Calculations on Ti3Co3Pt2Al2 [C2/m, #12] with r²SCAN yield an average distance between Pt and its 13 nearest neighbours of 2.782 angstrom.